Simulation summary

gaseous InC7H17O2 in the saturated vapor over solid In2(mmp)2(Me)4 (molecular crystal, space group P21/c, Z = 2 in the primitive cell) was studied in PBE0-D4//rev-vdW-DF2 (remark: the same calculation in rev-vdW-DF2 missed its lab check on differences between like compounds; melting and decomposition are ignored; this method overstates metal-organics' vapor pressures, on average over tenfold), where its mole fraction at the temperature giving a vapor pressure of 1 Torr equals 4.6e-07.

gaseous ZnC19H37N3 in the saturated vapor over solid Zn2(C17H32N3)2(Et)2 (C17H32N3 has SMILES CCN(CC)C(=NC1CCCCC1)[N-]C1CCCCC1) (molecular crystal, space group P-1) was studied in PBE0-D4//rev-vdW-DF2 (remark: the same calculation in rev-vdW-DF2 missed its lab check on differences between like compounds; melting and decomposition are ignored; this method overstates metal-organics' vapor pressures, on average over tenfold; a very soft mode may overstate the entropy and pressure), where its mole fraction at the temperature giving a vapor pressure of 1 Torr equals 0.98.

gaseous AgC5F6HN2 in the saturated vapor over solid Ag3(C5HF6N2)3 (C5HF6N2 has SMILES FC(F)(F)c1cc(C(F)(F)F)[n-]n1) (molecular solid with P-1 symmetry, 2-formula-unit primitive cell, idealized ordered version of a disordered crystal) was studied in r2SCAN-D4//rev-vdW-DF2 (remark: the same calculation in rev-vdW-DF2 missed its lab check on differences between like compounds; melting and decomposition are ignored; this method overstates metal-organics' vapor pressures, on average over tenfold; a very soft mode may overstate the entropy and pressure), where its mole fraction at the temperature giving a vapor pressure of 1 Torr equals 4.2e-14.

Within PBE0-D4//rev-vdW-DF2, gaseous GaC13H27O2 in the saturated vapor over solid Ga2(C5H9O2)2(C4H9)4 (C5H9O2 has SMILES [O-]CC1CCCO1, C4H9 has SMILES [CH2-]C(C)C) (molecular lattice, sp. gr. P-1, primitive-cell Z = 1, hypothetical packing borrowed from the Al congener) (remark: the same calculation in rev-vdW-DF2 missed its lab check on differences between like compounds; melting and decomposition are ignored; this method overstates metal-organics' vapor pressures, on average over tenfold) is found to have a mole fraction at the temperature giving a vapor pressure of 1 Torr of 0.0010.